| compound | symmetry | method | remark | magnetization M [μB per atom] | expt. |
|---|---|---|---|---|---|
| ScHfN | P3m1 | r2SCAN | - | 0.11 | - |
| Nb20Co3Pt6Si | Pm | r2SCAN | - | 0.00 | - |
| BiCuTe | P3m1 | r2SCAN+D4 | - | 0.00 | - |
| Ti20Ga9Sn6 | P63/mcm | r2SCAN | - | 0.00 | - |
| Hg3Cd2Be5Te10 | I-42d | r2SCAN+rVV10 | - | 0.00 | - |
| NaSr4SnSe4 | I-4 | r2SCANh | - | 0.00 | - |
| SrCa2Ni3Ir3 | C2 | r2SCAN | the magnetic order is undecided | 0.07 | - |
| Ru15RhSi16 | Fm-3m | r2SCAN | - | 0.00 | - |
| Nd3AsTe3 | I4132 | r2SCAN+rVV10 | 4f moments left out | 0.00 | - |
| Ni5SnO8 | Cmmm | r2SCAN+U | - | 0.00 | - |
| Cs2Rb2PdTe2Cl2 | Cmmm | r2SCAN+rVV10 | - | 0.00 | - |
| Sr5PbGaN3 | Pnma | r2SCAN+rVV10 | - | 0.00 | - |
| Rh4Pt2Be5 | I4mm | LDA | - | 0.00 | - |
| Sr3Ca3CuNi4O15 | R3 | r2SCAN | the magnetic order is undecided | 0.00 | - |
| Sc4Ru4Ga | I4mm | r2SCAN | - | 0.00 | - |
| HfO2 | C2/m | r2SCAN | - | 0.00 | - |
| Sn2Ge9Si4 | C2221 | r2SCAN+rVV10 | - | 0.00 | - |
| BaSn2Bi | P4/mmm | r2SCAN+rVV10 | - | 0.00 | - |
| KTl6MoP8O16F16 | C2/m | r2SCAN+rVV10 | the magnetic order is undecided | 0.10 | - |
| rhombohedral LaFeO3 | R-3c | HSE06 | - | 0.00 | LaFeO3 (orthorhombic perovskite, Pnma): saturation moment per atom 0.0088 μB (single crystal, in a saturating field, weak ferromagnetic moment of canted antiferromagnet, bulk) |
| Hf2ON2 | P1 | r2SCAN | - | 0.00 | - |
| La3Sb2N | Pnma | r2SCAN+rVV10 | - | 0.00 | - |
| Cu2Se | C2/c | r2SCAN | - | 0.00 | - |
| Sr4Ca2Pb2Mg3NiW4O24 | P-1 | r2SCAN | the magnetic order is undecided | 0.05 | - |